Computed values

| Formula | Symmetry | Theory | Estimated energy of the Eu(II) 5d → 4f emission transition [eV] |
|---|---|---|---|
| monoclinic lanthanum calcium oxoborate (Ca₄LaO(BO₃)₃) | Cm | an estimate of Eu²⁺'s light (r2SCAN+U ΔSCF and a learned potential's force constants, scaled to measurement) | 1.70 |
| hexagonal Sr₃(BO₃)As | P6₃/mmc | an estimate of Eu²⁺'s light (r2SCAN+U ΔSCF and a learned potential's force constants, scaled to measurement) | 2.09 |